Computed values

ordered Ge1.5Si1.5N4 (space group R-3m, no. 166), neutral germanium antisite on the silicon site (6-fold site), 28-atom cell
functional: HSE06@PBE
calculated widest DOS gap near the Fermi level E_F: 3.000 eV
calculated E_LUMO − E_HOMO: 3.000 eV

MnP-type palladium monogermanide (010) surface (space group Pnma, no. 62), 5.3 Å film
functional: r²SCAN
average distance from each atom to its closest neighbor: 2.467 Å
z_max − z_min of the slab's atomic positions: 3.383 Å
shortest interatomic distance d_min: 2.465 Å

ZrSn3S8 (space group R-3m, no. 166)
functional: GGA-PBEsol
Voigt–Reuss–Hill shear modulus: 24.41 GPa
isotropic Young's modulus in the Voigt–Reuss–Hill (VRH) scheme: 60.64 GPa
elastic constant C11: 77.95 GPa
elastic constant C12: 22.82 GPa

HfPtSe2Te2 (space group Pm, no. 6), sheet, 1 layer
functional: PET-MAD-S 1.6 (machine-learned potential)
remark: doubtful: it includes the strain energy of another functional's geometry
ΔH_f: -0.74 eV per atom

rutile ZnF2 (space group P42/mnm), neutral F interstitial, 24-atom cell, F-rich
functional: r²SCAN
formation energy: 1.17 eV

lithium metaaluminate (001) surface (space group P41212, no. 92), 4.7 Å film
functional: GGA-PBEsol
surface energy σ: 1.69 J/m²

Zn2Sn3O8 (space group P63mc, no. 186), substitutional nitrogen on the oxygen site (next to 3 Sn), 1 in 16
functional: DFT-LDA
cell spin magnetic moment: 1 Bohr magnetons
largest atomic spin magnetic moment: 0.691 Bohr magnetons

CuBiOTe (space group P4/nmm, no. 129), substitutional zinc on the copper site, 1 in 8
functional: GGA-PBEsol
electronic DOS in a window of about ±0.4 eV centered on the Fermi energy: 0.134 states/eV per atom

lanthanum copper oxyselenide (100) surface (space group P4/nmm, no. 129), 4.0 Å film
functional: r²SCAN
surface energy σ: 0.73 J/m²

zinc-blende indium(III) antimonide (110) surface (space group F-43m, no. 216), 6.9 Å film
functional: GGA-PBEsol
E_vac − E_CBM: 4.48 eV
experiment: electron affinity 4.59 eV (single crystal, (110) face, photoelectric threshold minus gap)

ordered W0.5Mo0.5 (space group C2/m, no. 12), substitutional manganese on the tungsten site (next to 4 Mo and 4 W), 1 in 12
functional: r²SCAN
electronic DOS in a window of about ±0.4 eV centered on the Fermi energy: 0.529 states/eV per atom
spin polarisation of the electronic states near the Fermi level: 8.15 %
cell spin magnetic moment: 2.98 Bohr magnetons
largest atomic spin magnetic moment: 3.280 Bohr magnetons

TaSiC2 (space group P3m1, no. 156), neutral silicon monovacancy (site 1 of 3), 36-atom cell
functional: GGA-PBE
average outward relaxation of the first-neighbor shell around the defect: 0.359 Å
maximum change in position of a host atom: 0.430 Å

alpha-BFO, substitutional cadmium on the iron site, 1 in 6
functional: GGA-PBE
calculated E_LUMO − E_HOMO: 0.000 eV

In3PAsSb (space group Pm, no. 6), neutral indium antisite on the arsenic site (site 1 of 2), 24-atom cell, from the pure elements
functional: PET-OMAD-S (machine-learned potential)
formation energy: 1.74 eV

Cd4Se3S (space group Pm-3m)
functional: GGA-PBE
θ_D^el: 248.4 K

ZrO2, (100) film, about 10 Å thick, with S for the outermost O
functional: GGA-PBEsol
IP: 6.58 eV

In4AlPAs4 (space group Cm, no. 8), neutral indium monovacancy (site 3 of 4), 30-atom cell
functional: WC
remark: doubtful: the moment doesn't fit the electron count, so bands are partly filled on this k-mesh
cell spin magnetic moment: 0.697 Bohr magnetons
largest atomic spin magnetic moment: 0.220 Bohr magnetons

Ga2AlAs3 (010) surface (space group Imm2, no. 44), 6.1 Å film
functional: PW91
E_vac − E_CBM: 4.78 eV

TiWS2Se2, sheet
functional: GGA-PBE
length of lattice vector a: 3.309 Å
unit-cell parameter b: 5.828 Å
average distance from each atom to its closest neighbor: 2.462 Å
thickness between the outermost atoms: 3.273 Å
average distance from Ti to its 6 nearest neighbors: 2.498 Å

antimony tritelluride, sheet
functional: r²SCAN
IP: 5.10 eV

YGa3 (0001) surface (space group P63/mmc, no. 194), 9.0 Å film
functional: GGA-PBEsol
electron work function: 3.69 eV

NaLiSiH6 (110) surface (space group F-43m, no. 216), 5.0 Å film
functional: rSCAN
E_vac − E_CBM: 2.56 eV

TiW4 (100) surface (space group C2/m, no. 12), 12.8 Å film
functional: EAM (force field)
surface energy σ: 3.16 J/m²

Al2InAs3 (space group Cmc21, no. 36)
functional: DFT-LDA
remark: doubtful: it includes the strain energy of another functional's geometry
ΔH_f: -0.38 eV per atom